rhombohedral Bi2Se3 [No. 166], carbon replacing bismuth (C(Bi)) by r2SCAN+rVV10 => QTAIM charge of the C atom with the defect in the +1 charge state -0.59 e
ordered Mg0.5Zn0.5Se [No. 115], carbon replacing zinc (C(Zn)), ordered alloy by r2SCAN+rVV10 => QTAIM charge of the C atom with the defect in the +2 charge state -0.39 e, QTAIM charge of the C atom with the defect in the +1 charge state -0.37 e, QTAIM charge of the C atom with the defect in the 0 charge state -0.14 e, QTAIM charge of the C atom with the defect in the -1 charge state -0.69 e, QTAIM charge of the C atom with the defect in the -2 charge state -0.95 e
alpha-Ga2O3 [R-3c], C on O's site by r2SCAN => QTAIM charge of the C atom with the defect in the +6 charge state 2.35 e